Task: estimate the r2SCAN+DMFT at 600 K, paramagnetic, with an assumed rate for phonons result for RuCuO₄ (space group Cmmm) (double counting: following, bands: r2scan, kelvin: 600) (remark: with mostly assumed scattering).
Answer: ρ(T = 600 K) calculated within DMFT 65 micro-ohm cm

Task: estimate the r2SCAN+DMFT at 600 K with a fixed double counting, paramagnetic, with an assumed rate for phonons result for CoFe₆Ge (space group R-3m) (double counting: fixed, bands: r2scan, kelvin: 600).
Answer: ρ(T = 600 K) calculated within DMFT 105 micro-ohm cm and DMFT Seebeck coefficient at 600 K 5.6 μV K⁻¹

Task: estimate the r2SCAN+DMFT at 600 K, paramagnetic, with an assumed rate for phonons result for RuBi₂O₆ (space group P4₂/mnm).
Answer: ρ(T = 600 K) calculated within DMFT 222 micro-ohm cm and DMFT Seebeck coefficient at 600 K 6.1 μV K⁻¹

Q: What does r2SCAN+DMFT at 600 K with a fixed double counting, paramagnetic, with an assumed rate for phonons give for Ga₃Fe₅ (space group I4/mmm)?
A: The ρ(T = 600 K) calculated within DMFT is 137 micro-ohm cm and the DMFT Seebeck coefficient at 600 K is 6.8 μV K⁻¹.

Q: What does PBEsol+DMFT at 600 K, paramagnetic, with an assumed rate for phonons give for Mn₂Ag₃Ba₄O₄S₄ (space group Ibam)?
A: The ρ(T = 600 K) calculated within DMFT is 2205 micro-ohm cm and the DMFT Seebeck coefficient at 600 K is 5.5 μV K⁻¹.

Task: estimate the r2SCAN+DMFT at 600 K with a fixed double counting, paramagnetic, with an assumed rate for phonons result for C36 ZrFe2 (space group P63/mmc).
Answer: ρ(T = 600 K) calculated within DMFT 120 micro-ohm cm

Q: What does r2SCAN+DMFT at 600 K with a fixed double counting, paramagnetic, with an assumed rate for phonons give for Mn₄Dy₃CaSi₄ (space group P4mm)?
A: The ρ(T = 600 K) calculated within DMFT is 252 micro-ohm cm and the DMFT Seebeck coefficient at 600 K is -5.5 μV K⁻¹.

Task: estimate the r2SCAN+DMFT at 600 K with a fixed double counting, paramagnetic, with an assumed rate for phonons result for Co5Os3 (space group Cmmm) (remark: with mostly assumed scattering).
Answer: ρ(T = 600 K) calculated within DMFT 26 micro-ohm cm and DMFT Seebeck coefficient at 600 K 4.2 μV K⁻¹